Computed values

CoMnFe(PO$_{4}$)$_{3}$ [#6] by r2SCAN+U shifted to the HSE06 gap -> long-wavelength limit of the optical refractive index n$_{∞}$ 1.92, high-frequency relative permittivity 3.67, real part of the complex refractive index at 589 nm 2.02, double refraction at long wavelengths 0.154, 589 nm birefringence 0.204, absorption threshold for vertical transitions at α = 1 μm⁻¹ 2.53 eV
intermetallic BaPt$_{5}$Ga$_{3}$ [#63] by r²SCAN -> DOS(E$_{F}$) 0.33 per eV per atom
intermetallic Mg$_{3}$Ag$_{6}$Ga [#11] by r²SCAN -> avg. Bader vol. (Mg) 6.2 Å^3, avg. Bader vol. (Ag) 23.3 Å^3, avg. Bader vol. (Ga) 16.9 Å^3
calcium platinum tin antimonide (CaPt$_{2}$SnSb) [#11], 119Sn Mössbauer resonance by r²SCAN -> isomer shift (IS) at the Sn site relative to CaSnO$_{3}$ or SnO$_{2}$ 1.63 mm/s, Sn quadrupole splitting 0.72 mm/s, tin electric field gradient (V$_{zz}$) -8.62 ×10²¹ V/m², η of the EFG at Sn 0.18
intermetallic Ru$_{2}$MnGa [#123] by r²SCAN -> reflectivity at 450 nm 54 %, reflectivity at 550 nm 57 %, reflectivity at 633 nm 59 %, reflectivity at 650 nm 59 %
tin bismuth arsenide (Sn$_{3}$BiAs$_{4}$) [#65] by r2SCAN+rVV10 -> mean Bader effective charge Q$_{B}$ of Sn 0.74 e, mean Bader effective charge Q$_{B}$ of Bi 0.66 e, mean Bader effective charge Q$_{B}$ of As -0.72 e
intermetallic La$_{8}$YMg$_{2}$ [#12] by r²SCAN (remark: metallic, and in good metals electrons carry most of the heat) -> ratio of bulk modulus to shear modulus 2.04, longitudinal speed of sound 2.89 km s⁻¹, transverse sound velocity 1.57 km s⁻¹, v$_{m}$ 1.76 km s⁻¹, θ$_{D}$ 159 K, amorphous limit of the lattice thermal conductivity 0.31 W/(m·K)
intermetallic TiNi$_{2}$ZnAl$_{4}$ [#139] by r²SCAN -> interband imaginary permittivity ε″ at 3 eV 19, interband imaginary permittivity ε″ at 5 eV 11
potassium copper cadmium sulfide (KCuCdS$_{2}$) [#13] by HSE -> calculated smallest direct band-gap energy E$_{g}$,dir 3.52 eV, calculated fundamental gap including spin–orbit effects 3.19 eV
intermetallic LaPd$_{5}$Al$_{2}$ [#139] by r²SCAN -> volume per atom 17 Å3/atom
thallium strontium iodide (Tl$_{2}$Sr$_{3}$I$_{8}$) [#12] by r2SCAN+rVV10 shifted to the HSE06 gap -> absorption threshold for vertical transitions at α = 1 μm⁻¹ 4.54 eV, calculated onset–gap separation (E$_{onset}$ − E$_{gap}$) 0.17 eV, absorption threshold for vertical transitions at α = 10 μm⁻¹ 4.72 eV, absorption coefficient at 589 nm from direct transitions 0.00 per μm, ideal PCE at 0.5 μm absorber thickness (direct transitions only) 0.0 %
VClF [#12] by r2SCAN+U+rVV10 -> in-plane m$_{e}$* 2.5 m₀, density of states effective mass for electrons 9.9 m₀, effective conduction band density of states (300 K) 7.8e+20 cm^-3, splitting between the lowest CB and the next like-spin CB 0.28 eV, effective mass of a hole (m*$_{h}$) 13 m₀, hole effective mass parallel to the layers 11 m₀
intermetallic CaLaPt [#123] by r²SCAN -> ε$_{1}$ at 633 nm -7.5, ε$_{2}$ at 633 nm 13
calcium yttrium magnesium selenide (Ca$_{2}$YMgSe$_{4}$) [#10] by r²SCAN -> electron occupation of the 4d subshell per yttrium atom 2.1, electron occupation of the 4p subshell per selenium atom 5.2, occupied Se 4p band centre relative to E$_{F}$ -4.82 eV
MgHgNpI6 [P312] by r2SCAN+rVV10 -> formation energy per atom -1.0 eV atom⁻¹
intermetallic MnNi$_{2}$Au [#123] by r²SCAN -> magnitude of the Mn spin magnetic moment with spin-orbit coupling 3.86 μ_B, magnitude of the Ni spin magnetic moment with spin-orbit coupling 0.73 μ_B, net spin magnetisation including spin-orbit coupling 5.30 μB per formula unit
Pt4Sn [I4/m] by r²SCAN -> N_5d(E$_{F}$) of Pt in states/(eV·Pt atom) 0.63, N_5s(E$_{F}$) of Sn in states/(eV·Sn atom) 0.060, N_5p(E$_{F}$) of Sn in states/(eV·Sn atom) 0.27
intermetallic CsAu$_{3}$Ga$_{2}$ [#62] by r²SCAN -> electron occupation of the 4p subshell per gallium atom 2.4, occupied Ga 4p band centre relative to E$_{F}$ -3.75 eV
Ta2NbFe9 [R-3m] by r²SCAN -> second-order elastic constant C$_{11}$ 305 GPa, second-order elastic constant C$_{12}$ 123 GPa, second-order elastic constant C$_{13}$ 116 GPa, second-order elastic constant C$_{33}$ 314 GPa, second-order elastic constant C$_{44}$ 66.8 GPa, second-order elastic constant C$_{14}$ 10.2 GPa
intermetallic CuGa$_{5}$ [#140] by r²SCAN -> avg. Bader vol. (Cu) 13.7 Å^3, avg. Bader vol. (Ga) 17.2 Å^3
TlIF$_{4}$ [#15] by r²SCAN -> avg. Bader vol. (Tl) 29.8 Å^3, avg. Bader vol. (I) 26.9 Å^3, avg. Bader vol. (F) 17.2 Å^3
HgVSbCl6 [P312] by r2SCAN+U+rVV10 -> effective DOS N$_{v}$ (T = 300 K) 1.9e+20 cm^-3, energy offset ΔE to the next same-spin valence band 0.13 eV, absolute VBM↑–VBM↓ separation 0.07 eV
intermetallic La$_{5}$Co$_{2}$In [#71] by r²SCAN -> ρλ along the worst axis 28.3 ×10⁻¹⁶ Ω m²
intermetallic Cu$_{3}$Ag [#47] by r²SCAN -> second-order elastic constant C$_{11}$ 197 GPa, second-order elastic constant C$_{12}$ 136 GPa, second-order elastic constant C$_{13}$ 103 GPa, second-order elastic constant C$_{22}$ 146 GPa, second-order elastic constant C$_{23}$ 140 GPa, second-order elastic constant C$_{33}$ 168 GPa
potassium sodium titanium oxide (KNaTiO$_{3}$) [#15] by r2SCAN shifted to the HSE06 gap -> long-wavelength limit of the optical refractive index n$_{∞}$ 1.78, high-frequency relative permittivity 3.18, real part of the complex refractive index at 589 nm 1.81, double refraction at long wavelengths 0.113, 589 nm birefringence 0.121, Abbe number (ν$_{d}$) 35
Rb2U3Po6 [C2/m] by r2SCAN+rVV10 -> electron occupation of the 6p subshell per polonium atom 4.5, occupied Po 6p band centre relative to E$_{F}$ -2.27 eV
Ca8CuIn2 [C2/m] by r²SCAN -> volume-normalised absorption cross-section of a small spherical particle in water over 400–700 nm 34 μm²/μm³, volume-normalised absorption cross-section of a small spherical particle in water over 700–1350 nm 6.6 μm²/μm³
Sr$_{4}$GeSe$_{5}$ [#79] by r2SCAN+rVV10 -> absolute value of eQV_zz/h at the germanium nucleus 55.2 MHz, highest Ge NQR frequency 9.20 MHz
silver gold germanide (Ag$_{3}$Au$_{4}$Ge) [#139] by r²SCAN -> avg. Im ε$_{inter}$ for λ from 800 to 2500 nm 39
C$_{16}$H$_{11}$BrN$_{2}$O$_{3}$ [#2] by r2SCAN+rVV10 -> bromine electric field gradient (V$_{zz}$) 76.8 ×10²¹ V/m², η of the EFG at Br 0.09, absolute value of eQV_zz/h at the bromine nucleus 574 MHz, highest Br NQR frequency 287 MHz
magnesium nickel manganese oxide (Mg$_{14}$NiMnO$_{16}$) [#123] by r2SCAN+U -> energy above the ground-state hull 9 meV atom⁻¹, D$_{calc}$ 3.92 g/cm^3
silver zinc gallium sulfide (AgZn$_{3}$GaS$_{5}$) [#1] by r²SCAN -> electron occupation of the 4p subshell per gallium atom 1.7, electron occupation of the 3p subshell per sulfur atom 5.0, occupied S 3p band center relative to the valence band maximum -2.89 eV